crystal & space group & case & theory & result \\
\hline
Sn3PtO8 & Immm, no. 71 & - & WC & E_form -1.35 eV atom⁻¹ \\
Ba2PtZn & Amm2 & - & HSE & average volume per atom 34.7 Å3/atom \\
AuCuGa4 & P4/mmm, no. 123 & - & SOGGA & DOS within ~0.2 eV of E_F 0.291 states/eV per atom \\
MoPt4 & I4/m, no. 87 & - & PET-OMat-S (machine-learned potential) & lowest optical-branch frequency at the BZ center (negative for an imaginary mode) 107.8 cm^-1 \\
ZrTiPd2Cu2Al2 & P-4m2 & - & vdW-DF-C09 & computed bandgap 0.00 eV \\
V2TaNbC4 & Pmm2 & - & MACE-MPA-0 (machine-learned potential) & E_form -0.49 eV atom⁻¹ \\
V2CSn MAX phase & P6_3/mmc, no. 194 & - & HSE & DOS within ~0.2 eV of E_F 0.382 states/eV per atom \\
NbV2Zn3 & C2/m & - & r²SCAN & lowest optical-branch frequency at the BZ center (negative for an imaginary mode) 144.0 cm^-1 \\
PbGaAlS4 & P4/nbm & - & HSE & calculated density 4.351 g cm⁻³; mean nearest-neighbor separation 2.386 angstrom; a 7.437 angstrom; c 5.964 angstrom; average distance from the Pb site to its 8 nearest neighbors 3.138 angstrom \\
Ta4GeP3 & C2, no. 5 & - & r²SCAN+SOC & DOS within ~0.4 eV of E_F 0.420 states/eV per atom \\
YCuTe2 & Cm & - & r²SCAN & max. Γ phonon freq. (computed cell) 183.9 cm^-1 \\
Cu2CdSiS2Se2 & Fmm2, no. 42 & 0.5 GPa & SevenNet-l3i5 (machine-learned potential) & lowest optical-branch frequency at the BZ center (negative for an imaginary mode) 47.81 cm^-1 \\